Simulation summary

PBEsol run on Co2B (I4/mcm), Zr substituting for Co, 1 in 16 finished: DOS within ~0.4 eV of EF = 0.972 states/eV per atom, spin polarisation in the vicinity of the Fermi level = -40.50 %, total magnetization of the cell = 11.19 Bohr magnetons, largest local magnetic moment (spin contribution) = 1.345 Bohr magnetons
rVV10 run on MoVS₂Se₂ (Pm, no. 6), neutral Se monovacancy (site 3 of 4), supercell size: 24 atoms finished: DOS within ~0.4 eV of EF = 0.266 states/eV per atom, total magnetization of the cell = 0.000 Bohr magnetons, largest local magnetic moment (spin contribution) = 0.000 Bohr magnetons
r2SCAN run on Hf₃Si₂ (P4/mbm, no. 127), Pb-on-Si substitution, 1 of 12 replaced finished: DOS within ~0.4 eV of EF = 0.614 states/eV per atom
r2SCAN run on HfTiMoNi (P4mm, no. 99) finished: DOS within ~0.4 eV of EF = 0.825 states/eV per atom
r²SCAN+rVV10 run on zeta-FeZn₁₃, Ga-on-Zn substitution (site 1 of 5), 3.85% Ga-doped finished: DOS within ~0.4 eV of EF = 0.276 states/eV per atom
PBEsol run on Sc2FeCo3 (R-3m), Ni substituting for Fe, 1 in 4 finished: DOS within ~0.4 eV of EF = 1.160 states/eV per atom, spin polarisation in the vicinity of the Fermi level = -18.88 %, total magnetization of the cell = 8.055 Bohr magnetons, largest local magnetic moment (spin contribution) = 1.668 Bohr magnetons
r²SCAN+D3(BJ)-ATM+SOC run on LaIrSiN (P4/nmm, no. 129), Sb-on-Si substitution, 1 of 8 replaced finished: DOS within ~0.4 eV of EF = 0.296 states/eV per atom
PBEsol run on D019 Fe₃Ge (P6₃/mmc, no. 194), Pb-on-Ge substitution, 25% Pb-doped finished: DOS within ~0.4 eV of EF = 0.810 states/eV per atom, spin polarisation in the vicinity of the Fermi level = -26.02 %, total magnetization of the cell = 25.4 Bohr magnetons, largest local magnetic moment (spin contribution) = 2.182 Bohr magnetons
r2SCAN run on MnNi₆Zn (P6̄m2, no. 187), neutral Zn-on-Ni antisite defect (site 1 of 2), supercell size: 24 atoms finished: DOS within ~0.4 eV of EF = 0.708 states/eV per atom, spin polarisation in the vicinity of the Fermi level = -45.37 %, total magnetization of the cell = 19.92 Bohr magnetons, largest local magnetic moment (spin contribution) = 3.634 Bohr magnetons
HSE06 run on Sc₅SnBi₄ (I4/m, no. 87), Ag-on-Bi substitution, 1 of 12 replaced finished: DOS within ~0.4 eV of EF = 0.220 states/eV per atom
LDA run on MnCu₂Ga (P4/mmm, no. 123), neutral Cu-on-Ga antisite defect, supercell size: 32 atoms finished: DOS within ~0.4 eV of EF = 0.526 states/eV per atom, spin polarisation in the vicinity of the Fermi level = -4.11 %, total magnetization of the cell = 0.914 Bohr magnetons, largest local magnetic moment (spin contribution) = 3.198 Bohr magnetons
r²SCAN+rVV10 run on ZrTiSe4 (P2/m), Ca substituting for Ti, 1 in 4 finished: DOS within ~0.4 eV of EF = 0.316 states/eV per atom